| crystal | symmetry | theory | result |
|---|---|---|---|
| Mg4Pt | Pbam, no. 55 | r2SCAN | average net Bader charge per Mg atom 1.21 e; average net Bader charge per Pt atom -4.84 e |
| AgTe2Se | R3m, no. 160 | r2SCAN+rVV10 | average net Bader charge per Ag atom 0.21 e; average net Bader charge per Te atom 0.13 e; average net Bader charge per Se atom -0.47 e |
| Pr3Ni6Ga2 | Im-3m, no. 229 | r2SCAN | average net Bader charge per Pr atom 1.18 e; average net Bader charge per Ni atom -0.48 e; average net Bader charge per Ga atom -0.30 e |
| Rb2Nb2P2S11 | P2_1/m, no. 11 | r2SCAN+rVV10 | average net Bader charge per Rb atom 0.85 e; average net Bader charge per Nb atom 1.75 e; average net Bader charge per P atom 1.66 e; average net Bader charge per S atom -0.78 e |